DFT results

The (100) surface of anti-ThCr2Si2-type La₂BiO₂ (6.1 Å slab) was studied in RPBE+D3, where its vacuum work function equals 2.6 eV.
Within PW91, the (100) surface of LaCuSbO (space group No. 129) (4.1 Å slab) is found to have a vacuum work function of 4.2 eV.
Within PBEsol+D3(BJ), a neutral Te vacancy (site 6 of 6) in a sheet of Bi2InSbTe6 (20-atom cell) (remark: doubtful) is found to have a vacuum work function of 4.8 eV.
Within DFT-PBEsol, the (110) surface of cerium hafnium nitride CeHfN₂ (space group No. 123) (7.1 Å slab) is found to have a vacuum work function of 1.9 eV.
Within DFT-PBEsol, the (100) surface of intermetallic Ir₂Pd (space group No. 139) (5.5 Å slab) is found to have a vacuum work function of 5.0 eV.
A (100)-oriented film of intermetallic Fe₂Ni₃ (film thickness ~7 Å, {211}-oriented with respect to the parent cubic axes, Co in place of the outermost Ni) was studied in DFT (r2SCAN), where its vacuum work function equals 4.3 eV.
Within r2SCAN+SOC, the (100) surface of W2MoGe2Si4 (space group Fmm2) (9.2 Å film) is found to have a vacuum work function of 4.4 eV.
Within DFT-PBE, the (010) surface of Zr₄CN (space group No. 65) (3.8 Å slab) is found to have a vacuum work function of 3.4 eV.